Relaxed structures from a DFT study of iPrOH adsorbed on bare GaN(10-10)

They can include metastable forms and reference structures, such as a clean host or a free molecule. Learned potentials proposed many of the starting structures, and made any amorphous part.

A slab (C3Ga48H8N48O), relaxed in r2SCAN+rVV10 with the first 48 atoms held:
108
Lattice="10.8451 0 0 -4.9375 9.0948 0 0 0 30" pbc="T T F"
N 8.517 0.959 5
N 0.464 2.475 5
N 3.256 3.991 5
N 6.048 5.507 5
N -2.005 7.022 5
N 0.787 8.538 5
Ga 1.319 0.9 5.248
Ga 4.111 2.416 5.248
Ga 6.903 3.932 5.249
Ga -1.15 5.448 5.248
Ga 1.642 6.963 5.248
Ga 4.434 8.479 5.248
Ga 6.825 0.746 5.797
Ga -1.228 2.262 5.797
Ga 1.564 3.777 5.797
Ga 4.356 5.293 5.797
Ga -3.697 6.809 5.797
Ga -0.904 8.325 5.797
N 3.105 0.939 5.881
N 5.897 2.455 5.882
N -2.155 3.97 5.882
N 0.637 5.486 5.881
N 3.429 7.002 5.881
N -4.624 8.518 5.881
N 7.118 0.207 7.729
N -0.935 1.723 7.729
N 1.857 3.238 7.729
N 4.649 4.754 7.729
N -3.404 6.27 7.729
N -0.612 7.786 7.729
Ga -0.011 0.02 7.779
Ga 2.781 1.536 7.779
Ga 5.574 3.052 7.779
Ga -2.48 4.567 7.779
Ga 0.313 6.083 7.779
Ga 3.105 7.599 7.779
N 1.699 0.199 8.649
Ga 8.215 1.515 8.622
N 4.491 1.715 8.649
Ga 0.163 3.03 8.622
N 7.283 3.232 8.65
Ga 2.955 4.546 8.622
N -0.769 4.747 8.649
Ga 5.747 6.062 8.622
N 2.023 6.262 8.649
Ga -2.306 7.577 8.622
N 4.815 7.778 8.649
Ga 0.486 9.093 8.622
Ga 1.397 0.754 10.511
N 8.519 0.955 10.478
Ga 4.185 2.276 10.505
N 0.467 2.472 10.481
Ga 6.976 3.796 10.499
N 3.262 3.995 10.481
Ga -1.073 5.31 10.504
N 6.048 5.505 10.474
Ga 1.724 6.817 10.512
N -2.01 7.02 10.478
Ga 4.513 8.332 10.509
N 0.789 8.534 10.481
Ga 6.813 0.77 11.346
Ga -1.241 2.284 11.344
Ga 1.552 3.811 11.345
Ga -0.925 8.355 11.342
N 3.093 0.965 11.402
N 5.892 2.476 11.396
N 8.675 3.986 11.393
Ga 4.349 5.336 11.371
N 0.62 5.509 11.403
Ga 7.116 6.841 11.363
N 3.414 7.034 11.406
N 6.202 8.55 11.403
N 1.868 3.213 13.245
N 4.664 4.737 13.232
N -3.396 6.253 13.216
N -0.595 7.76 13.241
N 7.14 0.191 13.253
Ga 2.792 1.503 13.337
N 9.91 1.698 13.253
Ga 5.557 3.023 13.288
Ga -2.452 4.566 13.278
Ga 0.333 6.054 13.336
Ga 3.154 7.565 13.348
Ga 5.897 9.056 13.342
Ga 5.346 0.141 13.866
Ga 8.13 1.67 13.885
Ga 0.083 3.176 13.867
Ga 2.886 4.694 13.867
Ga -2.392 7.719 13.853
N 1.692 0.199 14.133
N 4.493 1.716 14.129
N -0.78 4.748 14.136
Ga 5.705 6.14 14.084
N 2.024 6.267 14.131
N 7.264 3.267 14.153
N 4.826 7.761 14.168
H 6.724 4.233 15.214
O 6.28 5.096 15.677
H -2.716 5.974 16.02
H 6.297 7.625 16.495
C 7.24 5.679 16.602
H 8.093 3.758 17.072
C 6.603 6.89 17.243
C 7.651 4.61 17.59
H 5.72 6.591 17.811
H -3.532 7.365 17.921
H 6.783 4.268 18.158
H -2.454 5.009 18.285

A slab (C3Ga48H8N48O), relaxed in r2SCAN+rVV10 with the first 48 atoms held:
108
Lattice="10.8451 0 0 -4.9375 9.0948 0 0 0 30" pbc="T T F"
N 8.517 0.959 5
N 0.464 2.475 5
N 3.256 3.991 5
N 6.048 5.507 5
N -2.005 7.022 5
N 0.787 8.538 5
Ga 1.319 0.9 5.248
Ga 4.111 2.416 5.248
Ga 6.903 3.932 5.249
Ga -1.15 5.448 5.248
Ga 1.642 6.963 5.248
Ga 4.434 8.479 5.248
Ga 6.825 0.746 5.797
Ga -1.228 2.262 5.797
Ga 1.564 3.777 5.797
Ga 4.356 5.293 5.797
Ga -3.697 6.809 5.797
Ga -0.904 8.325 5.797
N 3.105 0.939 5.881
N 5.897 2.455 5.882
N -2.155 3.97 5.882
N 0.637 5.486 5.881
N 3.429 7.002 5.881
N -4.624 8.518 5.881
N 7.118 0.207 7.729
N -0.935 1.723 7.729
N 1.857 3.238 7.729
N 4.649 4.754 7.729
N -3.404 6.27 7.729
N -0.612 7.786 7.729
Ga -0.011 0.02 7.779
Ga 2.781 1.536 7.779
Ga 5.574 3.052 7.779
Ga -2.48 4.567 7.779
Ga 0.313 6.083 7.779
Ga 3.105 7.599 7.779
N 1.699 0.199 8.649
Ga 8.215 1.515 8.622
N 4.491 1.715 8.649
Ga 0.163 3.03 8.622
N 7.283 3.232 8.65
Ga 2.955 4.546 8.622
N -0.769 4.747 8.649
Ga 5.747 6.062 8.622
N 2.023 6.262 8.649
Ga -2.306 7.577 8.622
N 4.815 7.778 8.649
Ga 0.486 9.093 8.622
Ga 1.39 0.769 10.495
N 8.527 0.965 10.48
Ga 4.185 2.279 10.504
N 0.464 2.474 10.471
Ga 6.982 3.784 10.51
N 3.246 3.986 10.48
Ga -1.069 5.3 10.507
N 6.045 5.502 10.481
Ga 1.724 6.817 10.511
N -2.003 7.02 10.479
Ga 4.508 8.343 10.506
N 0.795 8.538 10.481
Ga 6.819 0.782 11.349
Ga 4.329 5.319 11.348
Ga 7.131 6.832 11.335
Ga -0.913 8.351 11.336
N 3.084 0.952 11.405
Ga -1.229 2.308 11.38
N 5.878 2.476 11.4
Ga 1.526 3.804 11.377
N -2.172 4.001 11.392
N 0.621 5.517 11.395
N 3.421 7.031 11.405
N -4.624 8.544 11.408
N 7.138 0.182 13.25
N -0.917 1.724 13.23
N 1.848 3.221 13.224
N 4.658 4.727 13.246
N 7.45 6.238 13.239
N -0.587 7.759 13.24
Ga 10.78 0.01 13.276
Ga 2.823 1.575 13.274
Ga 5.596 3.025 13.334
Ga -2.427 4.513 13.327
Ga 0.327 6.007 13.335
Ga 3.116 7.563 13.342
Ga 5.356 0.147 13.867
Ga 8.158 1.663 13.882
Ga 2.861 4.67 13.879
Ga 5.66 6.2 13.867
Ga -2.335 7.633 13.868
N 1.715 0.173 14.106
N 4.486 1.712 14.131
N 7.281 3.234 14.121
N 2.022 6.258 14.13
N 4.823 7.784 14.141
Ga 0.128 3.115 14.208
N -0.775 4.749 14.152
H 1.53 0.546 15.047
O 0.717 2.275 15.736
H 8.866 2.623 16.212
H 9.372 0.898 16.348
C 9.416 1.892 16.815
C 0.028 2.314 16.973
H 0.044 3.341 17.368
H 0.717 0.369 17.587
H 8.905 1.83 17.779
C 0.767 1.404 17.939
H 1.815 1.697 18.005
H 0.329 1.444 18.939

A slab (C3Ga48H8N48O), relaxed in r2SCAN+rVV10 with the first 48 atoms held:
108
Lattice="10.8451 0 0 -4.9375 9.0948 0 0 0 30" pbc="T T F"
N 8.517 0.959 5
N 0.464 2.475 5
N 3.256 3.991 5
N 6.048 5.507 5
N -2.005 7.022 5
N 0.787 8.538 5
Ga 1.319 0.9 5.248
Ga 4.111 2.416 5.248
Ga 6.903 3.932 5.249
Ga -1.15 5.448 5.248
Ga 1.642 6.963 5.248
Ga 4.434 8.479 5.248
Ga 6.825 0.746 5.797
Ga -1.228 2.262 5.797
Ga 1.564 3.777 5.797
Ga 4.356 5.293 5.797
Ga -3.697 6.809 5.797
Ga -0.904 8.325 5.797
N 3.105 0.939 5.881
N 5.897 2.455 5.882
N -2.155 3.97 5.882
N 0.637 5.486 5.881
N 3.429 7.002 5.881
N -4.624 8.518 5.881
N 7.118 0.207 7.729
N -0.935 1.723 7.729
N 1.857 3.238 7.729
N 4.649 4.754 7.729
N -3.404 6.27 7.729
N -0.612 7.786 7.729
Ga -0.011 0.02 7.779
Ga 2.781 1.536 7.779
Ga 5.574 3.052 7.779
Ga -2.48 4.567 7.779
Ga 0.313 6.083 7.779
Ga 3.105 7.599 7.779
N 1.699 0.199 8.649
Ga 8.215 1.515 8.622
N 4.491 1.715 8.649
Ga 0.163 3.03 8.622
N 7.283 3.232 8.65
Ga 2.955 4.546 8.622
N -0.769 4.747 8.649
Ga 5.747 6.062 8.622
N 2.023 6.262 8.649
Ga -2.306 7.577 8.622
N 4.815 7.778 8.649
Ga 0.486 9.093 8.622
Ga 1.399 0.754 10.509
N 8.517 0.955 10.481
Ga 4.189 2.268 10.512
N 0.466 2.471 10.478
Ga 6.976 3.793 10.505
N 3.258 3.987 10.481
Ga -1.075 5.312 10.498
N 6.053 5.51 10.478
Ga 1.719 6.825 10.506
N -2.003 7.022 10.474
Ga 4.515 8.335 10.511
N 0.78 8.535 10.481
Ga 6.803 0.775 11.345
Ga -1.24 2.285 11.344
Ga 1.551 3.801 11.346
Ga 4.343 5.327 11.342
N 3.087 0.969 11.406
N 5.887 2.482 11.403
N -2.161 3.991 11.393
N 0.621 5.503 11.397
Ga -3.706 6.854 11.363
N 3.413 7.027 11.402
Ga -0.937 8.354 11.37
N -4.641 8.551 11.403
N 7.132 0.184 13.245
N 4.661 4.727 13.241
N -3.394 6.254 13.215
N -0.606 7.764 13.232
Ga 2.782 1.476 13.348
N -0.915 1.709 13.253
Ga 5.586 3.018 13.336
N 1.857 3.211 13.254
Ga 8.351 4.544 13.278
Ga 0.344 6.082 13.289
Ga 3.126 7.572 13.337
Ga -4.899 9.083 13.342
Ga 5.336 0.137 13.867
Ga 8.136 1.66 13.867
Ga 0.078 3.188 13.885
Ga 2.877 4.689 13.866
Ga 5.675 6.211 13.853
N 4.487 1.717 14.131
N 7.288 3.24 14.136
N 2.02 6.262 14.129
Ga -2.349 7.655 14.083
N 4.819 7.785 14.133
N 1.707 0.181 14.168
N -0.791 4.783 14.154
H -1.313 5.759 15.217
O -1.794 6.603 15.677
H 7.28 5.571 16.007
H -3.882 8.009 16.518
C -2.816 6.127 16.597
H -1.726 4.322 17.038
C -3.452 7.328 17.256
C -2.171 5.164 17.569
H -2.705 7.875 17.835
H 6.597 7.003 17.928
H -1.393 5.674 18.142
H 7.925 4.775 18.26

A slab (C3Ga48H8N48O), relaxed in r2SCAN+rVV10 with the first 48 atoms held:
108
Lattice="10.8451 0 0 -4.9375 9.0948 0 0 0 30" pbc="T T F"
N 8.517 0.959 5
N 0.464 2.475 5
N 3.256 3.991 5
N 6.048 5.507 5
N -2.005 7.022 5
N 0.787 8.538 5
Ga 1.319 0.9 5.248
Ga 4.111 2.416 5.248
Ga 6.903 3.932 5.249
Ga -1.15 5.448 5.248
Ga 1.642 6.963 5.248
Ga 4.434 8.479 5.248
Ga 6.825 0.746 5.797
Ga -1.228 2.262 5.797
Ga 1.564 3.777 5.797
Ga 4.356 5.293 5.797
Ga -3.697 6.809 5.797
Ga -0.904 8.325 5.797
N 3.105 0.939 5.881
N 5.897 2.455 5.882
N -2.155 3.97 5.882
N 0.637 5.486 5.881
N 3.429 7.002 5.881
N -4.624 8.518 5.881
N 7.118 0.207 7.729
N -0.935 1.723 7.729
N 1.857 3.238 7.729
N 4.649 4.754 7.729
N -3.404 6.27 7.729
N -0.612 7.786 7.729
Ga -0.011 0.02 7.779
Ga 2.781 1.536 7.779
Ga 5.574 3.052 7.779
Ga -2.48 4.567 7.779
Ga 0.313 6.083 7.779
Ga 3.105 7.599 7.779
N 1.699 0.199 8.649
Ga 8.215 1.515 8.622
N 4.491 1.715 8.649
Ga 0.163 3.03 8.622
N 7.283 3.232 8.65
Ga 2.955 4.546 8.622
N -0.769 4.747 8.649
Ga 5.747 6.062 8.622
N 2.023 6.262 8.649
Ga -2.306 7.577 8.622
N 4.815 7.778 8.649
Ga 0.486 9.093 8.622
Ga 1.401 0.753 10.511
N 8.518 0.957 10.479
Ga 4.185 2.279 10.506
N 0.471 2.475 10.482
Ga 6.974 3.801 10.496
N 3.266 3.996 10.481
Ga -1.075 5.31 10.504
N 6.048 5.506 10.471
Ga 1.721 6.815 10.509
N -2.015 7.017 10.48
Ga 4.515 8.331 10.507
N 0.784 8.532 10.481
Ga 6.808 0.768 11.335
Ga -1.236 2.288 11.336
Ga 1.559 3.813 11.35
Ga -0.932 8.35 11.348
N 3.098 0.967 11.405
N 5.898 2.48 11.407
N 8.668 3.983 11.405
Ga 4.356 5.339 11.381
N 0.617 5.507 11.4
Ga 7.11 6.835 11.378
N 3.412 7.032 11.391
N -4.64 8.549 11.395
N 7.127 0.174 13.239
N -0.911 1.695 13.24
N 4.668 4.755 13.232
N 7.432 6.252 13.225
N -0.603 7.758 13.246
Ga 2.793 1.499 13.342
Ga 5.518 3.041 13.275
N 1.878 3.213 13.25
Ga -2.437 4.606 13.274
Ga 0.336 6.056 13.334
Ga 3.157 7.544 13.325
Ga 5.912 9.038 13.334
Ga 5.336 0.136 13.867
Ga 8.186 1.57 13.867
Ga 0.095 3.177 13.867
Ga 2.898 4.694 13.883
Ga -2.4 7.701 13.88
N 1.698 0.195 14.13
N 4.5 1.72 14.141
N 7.298 3.205 14.105
N -0.775 4.743 14.131
N 2.021 6.266 14.122
N 4.809 7.778 14.149
Ga 5.714 6.143 14.214
H 7.111 3.58 15.044
O 6.303 5.296 15.741
H 4.127 3.927 16.333
H 3.593 5.647 16.257
C 4.164 4.905 16.83
H 5.208 7.474 16.901
C 5.612 5.362 16.978
C 5.696 6.76 17.571
H 6.125 4.66 17.652
H 6.739 7.056 17.687
H 3.67 4.805 17.799
H 5.21 6.806 18.549

A slab (C3Ga48H8N48O), relaxed in r2SCAN+rVV10 with the first 48 atoms held:
108
Lattice="10.8451 0 0 -4.9375 9.0948 0 0 0 30" pbc="T T F"
N 8.517 0.959 5
N 0.464 2.475 5
N 3.256 3.991 5
N 6.048 5.507 5
N -2.005 7.022 5
N 0.787 8.538 5
Ga 1.319 0.9 5.248
Ga 4.111 2.416 5.248
Ga 6.903 3.932 5.249
Ga -1.15 5.448 5.248
Ga 1.642 6.963 5.248
Ga 4.434 8.479 5.248
Ga 6.825 0.746 5.797
Ga -1.228 2.262 5.797
Ga 1.564 3.777 5.797
Ga 4.356 5.293 5.797
Ga -3.697 6.809 5.797
Ga -0.904 8.325 5.797
N 3.105 0.939 5.881
N 5.897 2.455 5.882
N -2.155 3.97 5.882
N 0.637 5.486 5.881
N 3.429 7.002 5.881
N -4.624 8.518 5.881
N 7.118 0.207 7.729
N -0.935 1.723 7.729
N 1.857 3.238 7.729
N 4.649 4.754 7.729
N -3.404 6.27 7.729
N -0.612 7.786 7.729
Ga -0.011 0.02 7.779
Ga 2.781 1.536 7.779
Ga 5.574 3.052 7.779
Ga -2.48 4.567 7.779
Ga 0.313 6.083 7.779
Ga 3.105 7.599 7.779
N 1.699 0.199 8.649
Ga 8.215 1.515 8.622
N 4.491 1.715 8.649
Ga 0.163 3.03 8.622
N 7.283 3.232 8.65
Ga 2.955 4.546 8.622
N -0.769 4.747 8.649
Ga 5.747 6.062 8.622
N 2.023 6.262 8.649
Ga -2.306 7.577 8.622
N 4.815 7.778 8.649
Ga 0.486 9.093 8.622
Ga 1.4 0.752 10.507
N 8.513 0.953 10.481
Ga 4.192 2.269 10.511
N 0.465 2.472 10.479
Ga 6.976 3.795 10.507
N 3.263 3.99 10.482
Ga -1.079 5.317 10.495
N 6.058 5.512 10.481
Ga 1.717 6.826 10.505
N -2.005 7.021 10.471
Ga 4.513 8.331 10.509
N 0.777 8.533 10.48
Ga 6.797 0.771 11.348
Ga 9.6 2.284 11.335
Ga 1.556 3.804 11.336
Ga 4.351 5.329 11.35
N 3.09 0.969 11.395
N 5.889 2.483 11.405
N -2.155 3.996 11.407
N 0.615 5.499 11.405
Ga -3.698 6.855 11.381
N 3.409 7.023 11.4
Ga -0.944 8.351 11.379
N 6.204 8.547 11.39
N 7.126 0.179 13.246
N 9.919 1.689 13.238
N 1.881 3.21 13.24
N -3.385 6.27 13.23
N -0.622 7.767 13.227
Ga 2.796 1.458 13.334
Ga 5.585 3.014 13.343
Ga 8.31 4.557 13.274
N 4.669 4.729 13.251
Ga 0.354 6.122 13.274
Ga 3.127 7.572 13.334
Ga -4.897 9.059 13.325
Ga 5.329 0.122 13.881
Ga 8.128 1.652 13.867
Ga 0.133 3.086 13.867
Ga 2.887 4.693 13.868
Ga 5.69 6.21 13.883
N 1.693 0.2 14.148
N 4.49 1.71 14.131
N 7.292 3.236 14.141
N -0.755 4.72 14.105
N 2.017 6.259 14.131
N 4.812 7.781 14.122
Ga -2.341 7.659 14.214
H -0.943 5.096 15.044
O -1.755 6.809 15.742
H 6.361 7.075 16.241
H 6.946 5.369 16.287
C 6.95 6.338 16.801
H -2.933 8.938 16.915
C -2.463 6.838 16.97
H -1.936 6.144 17.642
C -2.431 8.231 17.582
H -1.399 8.559 17.715
H 6.452 6.206 17.765
H -2.93 8.247 18.554

A slab (C3Ga48H8N48O), relaxed in r2SCAN+rVV10 with the first 48 atoms held:
108
Lattice="10.8451 0 0 -4.9375 9.0948 0 0 0 30" pbc="T T F"
N 8.517 0.959 5
N 0.464 2.475 5
N 3.256 3.991 5
N 6.048 5.507 5
N -2.005 7.022 5
N 0.787 8.538 5
Ga 1.319 0.9 5.248
Ga 4.111 2.416 5.248
Ga 6.903 3.932 5.249
Ga -1.15 5.448 5.248
Ga 1.642 6.963 5.248
Ga 4.434 8.479 5.248
Ga 6.825 0.746 5.797
Ga -1.228 2.262 5.797
Ga 1.564 3.777 5.797
Ga 4.356 5.293 5.797
Ga -3.697 6.809 5.797
Ga -0.904 8.325 5.797
N 3.105 0.939 5.881
N 5.897 2.455 5.882
N -2.155 3.97 5.882
N 0.637 5.486 5.881
N 3.429 7.002 5.881
N -4.624 8.518 5.881
N 7.118 0.207 7.729
N -0.935 1.723 7.729
N 1.857 3.238 7.729
N 4.649 4.754 7.729
N -3.404 6.27 7.729
N -0.612 7.786 7.729
Ga -0.011 0.02 7.779
Ga 2.781 1.536 7.779
Ga 5.574 3.052 7.779
Ga -2.48 4.567 7.779
Ga 0.313 6.083 7.779
Ga 3.105 7.599 7.779
N 1.699 0.199 8.649
Ga 8.215 1.515 8.622
N 4.491 1.715 8.649
Ga 0.163 3.03 8.622
N 7.283 3.232 8.65
Ga 2.955 4.546 8.622
N -0.769 4.747 8.649
Ga 5.747 6.062 8.622
N 2.023 6.262 8.649
Ga -2.306 7.577 8.622
N 4.815 7.778 8.649
Ga 0.486 9.093 8.622
Ga 1.395 0.761 10.494
N 8.516 0.952 10.481
Ga 4.191 2.271 10.506
N 0.466 2.476 10.48
Ga 6.973 3.794 10.507
N 3.262 3.989 10.483
Ga -1.073 5.31 10.505
N 6.051 5.512 10.48
Ga 1.72 6.828 10.509
N -2.003 7.02 10.471
Ga 4.512 8.332 10.505
N 0.778 8.538 10.483
Ga 9.593 2.298 11.336
Ga 1.546 3.822 11.339
Ga 6.801 0.774 11.352
N 3.084 0.955 11.398
N 5.88 2.48 11.405
N 8.672 3.995 11.389
Ga 4.348 5.33 11.358
N 0.623 5.518 11.398
Ga -3.693 6.835 11.375
N 3.418 7.03 11.405
Ga -0.932 8.334 11.38
N -4.626 8.546 11.396
N -0.919 1.693 13.236
N 1.873 3.211 13.24
N -3.393 6.262 13.223
N -0.626 7.77 13.246
N 7.126 0.18 13.251
Ga 2.833 1.523 13.269
Ga 5.588 3.023 13.341
Ga 8.365 4.55 13.309
N 4.667 4.735 13.258
Ga 0.324 6.079 13.332
Ga 3.127 7.571 13.342
Ga 5.881 9.062 13.267
Ga 0.075 3.191 13.836
Ga 5.333 0.125 13.886
Ga 8.134 1.659 13.867
Ga 2.877 4.696 13.873
Ga 5.692 6.203 13.919
N 1.709 0.188 14.084
N 4.485 1.714 14.136
N 7.287 3.233 14.126
N -0.778 4.754 14.099
N 2.021 6.267 14.13
N 4.821 7.788 14.142
Ga -2.314 7.551 14.189
H 1.588 0.403 15.074
H 6.688 5.292 15.73
O -2.21 7.365 15.981
H -1.855 5.367 16.367
C 6.908 5.802 16.686
C -2.461 6.201 16.747
H 6.27 6.679 16.816
H 6.654 5.061 17.448
C -2.05 6.505 18.178
H -1.006 6.817 18.203
H -2.66 7.319 18.579
H -2.17 5.629 18.818

A slab (C3Ga48H8N48O), relaxed in r2SCAN+rVV10 with the first 48 atoms held:
108
Lattice="10.8451 0 0 -4.9375 9.0948 0 0 0 30" pbc="T T F"
N 8.517 0.959 5
N 0.464 2.475 5
N 3.256 3.991 5
N 6.048 5.507 5
N -2.005 7.022 5
N 0.787 8.538 5
Ga 1.319 0.9 5.248
Ga 4.111 2.416 5.248
Ga 6.903 3.932 5.249
Ga -1.15 5.448 5.248
Ga 1.642 6.963 5.248
Ga 4.434 8.479 5.248
Ga 6.825 0.746 5.797
Ga -1.228 2.262 5.797
Ga 1.564 3.777 5.797
Ga 4.356 5.293 5.797
Ga -3.697 6.809 5.797
Ga -0.904 8.325 5.797
N 3.105 0.939 5.881
N 5.897 2.455 5.882
N -2.155 3.97 5.882
N 0.637 5.486 5.881
N 3.429 7.002 5.881
N -4.624 8.518 5.881
N 7.118 0.207 7.729
N -0.935 1.723 7.729
N 1.857 3.238 7.729
N 4.649 4.754 7.729
N -3.404 6.27 7.729
N -0.612 7.786 7.729
Ga -0.011 0.02 7.779
Ga 2.781 1.536 7.779
Ga 5.574 3.052 7.779
Ga -2.48 4.567 7.779
Ga 0.313 6.083 7.779
Ga 3.105 7.599 7.779
N 1.699 0.199 8.649
Ga 8.215 1.515 8.622
N 4.491 1.715 8.649
Ga 0.163 3.03 8.622
N 7.283 3.232 8.65
Ga 2.955 4.546 8.622
N -0.769 4.747 8.649
Ga 5.747 6.062 8.622
N 2.023 6.262 8.649
Ga -2.306 7.577 8.622
N 4.815 7.778 8.649
Ga 0.486 9.093 8.622
Ga 1.395 0.761 10.494
N 8.516 0.952 10.481
Ga 4.191 2.271 10.506
N 0.465 2.475 10.48
Ga 6.972 3.793 10.506
N 3.262 3.989 10.483
Ga -1.073 5.309 10.505
N 6.051 5.512 10.479
Ga 1.72 6.828 10.509
N -2.004 7.02 10.471
Ga 4.512 8.331 10.505
N 0.778 8.537 10.484
Ga 9.593 2.298 11.336
Ga 1.546 3.822 11.34
Ga 6.8 0.774 11.351
N 3.083 0.955 11.399
N 5.88 2.48 11.405
N 8.672 3.995 11.389
Ga 4.348 5.329 11.358
N 0.623 5.518 11.398
Ga -3.694 6.835 11.374
N 3.417 7.029 11.405
Ga -0.933 8.333 11.381
N -4.626 8.546 11.396
N -0.919 1.692 13.236
N 1.873 3.211 13.24
N -3.394 6.261 13.221
N -0.627 7.769 13.248
N 7.126 0.18 13.251
Ga 2.833 1.523 13.269
Ga 5.588 3.022 13.341
Ga 8.364 4.55 13.308
N 4.666 4.735 13.258
Ga 0.324 6.078 13.332
Ga 3.127 7.57 13.341
Ga 5.88 9.061 13.267
Ga 0.075 3.19 13.836
Ga 5.332 0.125 13.886
Ga 8.134 1.658 13.866
Ga 2.876 4.696 13.872
Ga 5.692 6.202 13.92
N 1.709 0.187 14.085
N 4.485 1.713 14.136
N 7.287 3.233 14.125
N -0.778 4.754 14.098
N 2.021 6.266 14.13
N 4.821 7.788 14.141
Ga -2.317 7.55 14.19
H 1.587 0.403 15.075
H 6.656 5.282 15.716
O -2.227 7.351 15.982
H -1.89 5.345 16.35
C 6.876 5.795 16.67
C -2.49 6.182 16.736
H 6.245 6.679 16.794
H 6.611 5.059 17.433
C -2.08 6.468 18.171
H -1.033 6.771 18.2
H -2.684 7.282 18.579
H -2.207 5.586 18.802
